DFT results

With r²SCAN, we obtain for an O atom (bonded to 3 Ga; 3.91 Å from the defect) at interstitial H (charge +1; as a hydroxyl; nearest metals Ga at 2.3 Å, Ga at 2.3 Å, Ga at 2.5 Å, Ga at 2.5 Å and Ga at 3.1 Å) in amorphous Ga2O3 (remark: not checked against measurements; a learned potential made the glass; without the cell's charged background, about 0.2 eV higher per unit of positive charge; with the core hole its sign may differ) a ΔE_B(O 1s, initial state) with respect to the pristine-film O average of -0.09 eV and an initial-state O 1s core-level binding energy shift relative to the same atom in the defect-free structure of 0.04 eV.
With r²SCAN, we obtain for an O atom (bonded to 1 In, 1 Ga and 1 Zn; 3.54 Å from the defect) at an O vacancy (charge 0; the missing O was bonded to 1 In and 2 Zn; nearest metals Zn at 1.6 Å, Zn at 1.7 Å, In at 1.8 Å, Zn at 2.8 Å and In at 3.0 Å) in amorphous oxide with a metal composition of In:Ga:Zn = 1:1:4 (remark: not checked against measurements; a learned potential made the glass; with the core hole its sign may differ) a ΔE_B(O 1s, initial state) with respect to the pristine-film O average of -0.54 eV and an initial-state O 1s core-level binding energy shift relative to the same atom in the defect-free structure of -0.32 eV.
With r²SCAN, we obtain for an O atom (bonded to 1 Ga and 2 Zn; 3.86 Å from the defect) at interstitial H (charge +1; as a hydroxyl; nearest metals Zn at 2.4 Å, Zn at 2.4 Å, Zn at 2.5 Å, Ga at 2.6 Å and Zn at 2.6 Å) in amorphous oxide with a metal composition of In:Ga:Zn = 1:3:6 (remark: not checked against measurements; a learned potential made the glass; without the cell's charged background, about 0.2 eV higher per unit of positive charge; with the core hole its sign may differ) a ΔE_B(O 1s, initial state) with respect to the pristine-film O average of -0.41 eV and an initial-state O 1s core-level binding energy shift relative to the same atom in the defect-free structure of -0.14 eV.
With r²SCAN, we obtain for an O atom (bonded to 3 In and 1 Ga; 2.46 Å from the defect) at an O vacancy (charge 0; the missing O was bonded to 3 In and 1 Ga; nearest metals Ga at 1.6 Å, In at 2.1 Å, In at 2.3 Å, In at 2.6 Å and In at 3.2 Å) in amorphous indium gallium oxide with an atomic In:Ga ratio of 1:1 (remark: not checked against measurements; a learned potential made the glass; with the core hole its sign may differ) a ΔE_B(O 1s, initial state) with respect to the pristine-film O average of 0.19 eV and an initial-state O 1s core-level binding energy shift relative to the same atom in the defect-free structure of 0.10 eV.
With r²SCAN, we obtain for an O atom (bonded to 3 In; 2.50 Å from the defect) at interstitial H (charge +1; as a hydroxyl; nearest metals In at 2.6 Å, In at 2.6 Å, In at 2.6 Å, In at 2.7 Å and Zn at 2.8 Å) in amorphous indium zinc oxide with an atomic In:Zn ratio of 2:1 (remark: not checked against measurements; a learned potential made the glass; includes a lasting rearrangement of the glass; without the cell's charged background, about 0.2 eV higher per unit of positive charge; with the core hole its sign may differ) a ΔE_B(O 1s, initial state) with respect to the pristine-film O average of -0.01 eV and an initial-state O 1s core-level binding energy shift relative to the same atom in the defect-free structure of -0.24 eV.
With r²SCAN, we obtain for an O atom (bonded to 4 Zn; 3.21 Å from the defect) at an O vacancy (charge 0; the missing O was bonded to 1 Ga and 3 Zn; nearest metals Ga at 1.6 Å, Zn at 1.7 Å, Zn at 2.6 Å, Zn at 2.8 Å and Ga at 3.2 Å) in amorphous gallium zinc oxide with an atomic Ga:Zn ratio of 1:5 (remark: not checked against measurements; a learned potential made the glass; with the core hole its sign may differ) a ΔE_B(O 1s, initial state) with respect to the pristine-film O average of -0.07 eV and an initial-state O 1s core-level binding energy shift relative to the same atom in the defect-free structure of 0.14 eV.
Calculations on an O atom (bonded to 3 Ga; 3.24 Å from the defect) at interstitial H (charge -1; as a hydroxyl; nearest metals Ga at 2.4 Å, Ga at 2.5 Å, Ga at 2.5 Å, Ga at 2.7 Å and Ga at 2.9 Å) in amorphous Ga-Zn oxide (Ga:Zn = 5:1) with r²SCAN (remark: not checked against measurements; a learned potential made the glass; metals trap two of the electrons; includes a lasting rearrangement of the glass; without the cell's charged background, about 0.2 eV higher per unit of positive charge; with the core hole its sign may differ) yield a ΔE_B(O 1s, initial state) with respect to the pristine-film O average of 0.09 eV and an initial-state O 1s core-level binding energy shift relative to the same atom in the defect-free structure of 0.23 eV.
Calculations on an O atom (bonded to 2 In, 1 Ga and 1 Zn; to 1 In, 1 Ga and 1 Zn without the defect; 3.96 Å from the defect) at an O vacancy with one H 2.2 Å away (charge -1; as H on metal; the missing O was bonded to 1 Ga and 2 Zn; the metals nearest to the vacant site are In at 1.6 Å, In at 1.8 Å, Ga at 2.5 Å, Zn at 2.6 Å and Zn at 3.2 Å) in amorphous oxide with a metal composition of In:Ga:Zn = 2:1:3 with r²SCAN (remark: not checked against measurements; a learned potential made the glass; the structure isn't a minimum in HSE06; metals trap two of the electrons, and in HSE06 such forms are almost never as stable as charge +1; includes a lasting rearrangement of the glass; without the cell's charged background, about 0.2 eV higher per unit of positive charge; with the core hole its sign may differ) yield a ΔE_B(O 1s, initial state) with respect to the pristine-film O average of 0.26 eV and an initial-state O 1s core-level binding energy shift relative to the same atom in the defect-free structure of 0.25 eV.